First-principles data

- CaLa$_{2}$CrO$_{6}$ (calcium lanthanum chromium oxide) (P-1, No. 2): r2SCAN+U (remark: without LO-TO splitting) highest-frequency Γ mode without LO–TO splitting 694 cm-1
- CoO6ReSr2 (R-3): r2SCAN+U (remark: without LO-TO splitting) highest-frequency Γ mode without LO–TO splitting 807 cm-1
- Ti3NbO8 (C2/m): r2SCAN+U (remark: has imaginary modes; without LO-TO splitting) highest-frequency Γ mode without LO–TO splitting 811 cm-1
- TaPt$_{3}$ intermetallic (Pmmn, No. 59): r2SCAN (remark: without LO-TO splitting) highest-frequency Γ mode without LO–TO splitting 180 cm-1
- CdCu$_{2}$GeTeS$_{3}$ (Cm, No. 8): r2SCAN (remark: without LO-TO splitting) highest-frequency Γ mode without LO–TO splitting 352 cm-1
- InMo$_{3}$Te$_{3}$ (indium molybdenum telluride) (P6$_{3}$/m, No. 176): r2SCAN+rVV10 (remark: without LO-TO splitting) highest-frequency Γ mode without LO–TO splitting 278 cm-1
- Sr$_{2}$CuO$_{5}$C (I4/m, No. 87): r2SCAN (remark: without LO-TO splitting) highest-frequency Γ mode without LO–TO splitting 1492 cm-1
- CaH$_{2}$P$_{4}$O$_{12}$ (P2$_{1}$/c, No. 14): r2SCAN (remark: without LO-TO splitting) highest-frequency Γ mode without LO–TO splitting 2866 cm-1